Computed values

1. tetragonal gallium(III) antimonide [P4_2/mnm, tetragonal]: DFT-PBEsol energy relative to zinc blende 81.34 meV per atom
2. NaCl-type zinc telluride: DFT-HSE06 (remark: doubtful: it includes the strain energy of another functional's geometry) energy relative to zinc blende 348.7 meV per atom
3. wurtzite zinc monoselenide: DFT-r2SCAN energy relative to zinc blende 4.12 meV per atom
4. wurtzite magnesium selenide: DFT-PBEsol energy relative to zinc blende -5.75 meV per atom
5. SC16 gallium monoarsenide: DFT (LDA) (remark: doubtful: it includes the strain energy of another functional's geometry) energy relative to zinc blende 130.9 meV per atom
6. BeSe [P-3m1]: PBEsol+D3(BJ) (remark: doubtful: it includes the strain energy of another functional's geometry) energy relative to zinc blende 172.2 meV per atom
7. wurtzite aluminium antimonide: DFT-r2SCAN energy relative to zinc blende 8.08 meV per atom
8. wurtzite mercury(II) sulfide: PET-MAD-S 1.6+D3(BJ) (machine-learned potential) energy relative to zinc blende -1.09 meV per atom
9. NiAs-type aluminium arsenide: MACE-MPA-0 (machine-learned potential) energy relative to zinc blende 253.4 meV per atom
10. BP [P63/mmc]: RPA@r²SCAN energy relative to zinc blende 1356 meV per atom
11. NaCl-type boron monoarsenide: RPA@r²SCAN energy relative to zinc blende 1026 meV per atom